Simulation summary

| crystal | space group | case | method | remark | result |
|---|---|---|---|---|---|
| (100)-oriented Ni2Fe3 surface | Pmna | 6.0 Å film | DFT (PBEsol) | - | mean nearest-neighbour (NN) spacing 2.357 Å; height difference between the highest and lowest nuclei in the film 4.017 Å; shortest nearest-neighbor distance 2.336 Å |
| (110)-oriented PtFeTiLi surface | F-43m | 6.2 Å film | DFT (PBEsol) | - | mean nearest-neighbour (NN) spacing 2.501 Å; height difference between the highest and lowest nuclei in the film 5.972 Å; shortest nearest-neighbor distance 2.432 Å |
| (100)-oriented AlPt2CaSi surface | P4/nmm | 8.3 Å film | r2SCAN meta-GGA | - | mean nearest-neighbour (NN) spacing 2.550 Å; height difference between the highest and lowest nuclei in the film 6.530 Å; shortest nearest-neighbor distance 2.349 Å |
| (11-20)-oriented In4P3Sb surface | R3m | 8.5 Å film | r2SCAN meta-GGA | - | mean nearest-neighbour (NN) spacing 2.569 Å; height difference between the highest and lowest nuclei in the film 7.773 Å; shortest nearest-neighbor distance 2.518 Å |
| (110)-oriented GaAgPtMg surface | F-43m | 6.7 Å film | r2SCAN meta-GGA | - | mean nearest-neighbour (NN) spacing 2.674 Å; height difference between the highest and lowest nuclei in the film 4.876 Å; shortest nearest-neighbor distance 2.591 Å |
| (10-11)-oriented ilmenite-type TiZnO3 surface | R-3 | 4.2 Å film | HSE06 hybrid DFT | - | mean nearest-neighbour (NN) spacing 1.872 Å; height difference between the highest and lowest nuclei in the film 2.715 Å; shortest nearest-neighbor distance 1.834 Å |
| (001)-oriented In3Au4Pd2 surface | C2/c | 7.6 Å film | r2SCAN meta-GGA | - | mean nearest-neighbour (NN) spacing 2.719 Å; height difference between the highest and lowest nuclei in the film 7.131 Å; shortest nearest-neighbor distance 2.672 Å |
| (110)-oriented Al5TaTi4 surface | P2/m | 10.3 Å film | r2SCAN meta-GGA | - | mean nearest-neighbour (NN) spacing 2.732 Å; height difference between the highest and lowest nuclei in the film 9.621 Å; shortest nearest-neighbor distance 2.618 Å |
| (110)-oriented PtIrSc2 surface | P4/mmm | 9.1 Å film | r2SCAN meta-GGA | - | mean nearest-neighbour (NN) spacing 2.727 Å; height difference between the highest and lowest nuclei in the film 6.950 Å; shortest nearest-neighbor distance 2.636 Å |
| (010)-oriented TiZrSi4 surface | P-1 | 10.0 Å film | r2SCAN meta-GGA | - | mean nearest-neighbour (NN) spacing 2.473 Å; height difference between the highest and lowest nuclei in the film 9.146 Å; shortest nearest-neighbor distance 2.333 Å |
| (10-10)-oriented NiCo5Fe6 surface | P-3m1 | 3.4 Å film | DFT (PBEsol) | - | mean nearest-neighbour (NN) spacing 2.254 Å; height difference between the highest and lowest nuclei in the film 2.225 Å; shortest nearest-neighbor distance 2.170 Å |
| (001)-oriented VTi3C3 surface | Cmcm | 6.5 Å film | r2SCAN meta-GGA | - | mean nearest-neighbour (NN) spacing 2.019 Å; height difference between the highest and lowest nuclei in the film 4.547 Å; shortest nearest-neighbor distance 1.935 Å |
| (100)-oriented NiCdF4 surface | Cmmm | 10.4 Å film | HSE06 hybrid DFT | - | mean nearest-neighbour (NN) spacing 2.036 Å; height difference between the highest and lowest nuclei in the film 9.793 Å; shortest nearest-neighbor distance 1.944 Å |
| CuAuPd4 | - | (110) film, about 12 Å thick, with Ag for the outermost Au | DFT (PBEsol) | - | mean nearest-neighbour (NN) spacing 2.647 Å; vertical distance between the top and bottom atoms 10.05 Å; first-neighbor distance from a substitutional site to the film's host atoms 2.779 Å |
| (100)-oriented Al4CuCo2Ru surface | I4/mmm | 3.9 Å film | r2SCAN meta-GGA | - | mean nearest-neighbour (NN) spacing 2.486 Å; height difference between the highest and lowest nuclei in the film 2.341 Å; shortest nearest-neighbor distance 2.464 Å |
| (11-20)-oriented LaKS2 surface | R-3m | 8.5 Å film | HSE06 hybrid DFT | - | mean nearest-neighbour (NN) spacing 2.858 Å; height difference between the highest and lowest nuclei in the film 6.374 Å; shortest nearest-neighbor distance 2.723 Å |
| (001)-oriented Ag5Pd4 surface | I4/mmm | 7.9 Å film | r2SCAN meta-GGA | - | mean nearest-neighbour (NN) spacing 2.786 Å; height difference between the highest and lowest nuclei in the film 6.052 Å; shortest nearest-neighbor distance 2.767 Å |
| (010)-oriented Cr2FeSe4 surface | C2/m | 5.4 Å film | r2SCAN meta-GGA | - | mean nearest-neighbour (NN) spacing 2.345 Å; height difference between the highest and lowest nuclei in the film 4.200 Å; shortest nearest-neighbor distance 2.067 Å |
| (100)-oriented Rh5Ge3 surface | Pbam | 5.4 Å film | r2SCAN meta-GGA | - | mean nearest-neighbour (NN) spacing 2.445 Å; height difference between the highest and lowest nuclei in the film 4.348 Å; shortest nearest-neighbor distance 2.392 Å |
| ZnKP | - | (11-20) film, about 8 Å thick, with Cs for the outermost K | DFT (PBEsol) | - | mean nearest-neighbour (NN) spacing 2.566 Å; vertical distance between the top and bottom atoms 7.547 Å; first-neighbor distance from a substitutional site to the film's host atoms 3.448 Å |
| (110)-oriented La3NTeSe surface | P2_1/m | 3.8 Å film | r2SCAN meta-GGA | - | mean nearest-neighbour (NN) spacing 2.619 Å; height difference between the highest and lowest nuclei in the film 2.810 Å; shortest nearest-neighbor distance 2.148 Å |
| (10-10)-oriented Nb2C surface | P-3m1 | 13.5 Å film | DFT (PBEsol) | - | mean nearest-neighbour (NN) spacing 2.151 Å; height difference between the highest and lowest nuclei in the film 12.07 Å; shortest nearest-neighbor distance 2.089 Å |
| V8AlGe2 | C2/m | (001) surface, 11.2 Å film | r2SCAN meta-GGA | doubtful: the cells may be in different spin or electronic states, so their differences needn't come from the stated change | mean nearest-neighbour (NN) spacing 2.497 Å; height difference between the highest and lowest nuclei in the film 10.72 Å; shortest nearest-neighbor distance 2.457 Å |
| (10-10)-oriented Na2KCsTe2 surface | P-3m1 | 13.9 Å film | HSE06 hybrid DFT | - | mean nearest-neighbour (NN) spacing 3.227 Å; height difference between the highest and lowest nuclei in the film 12.42 Å; shortest nearest-neighbor distance 2.913 Å |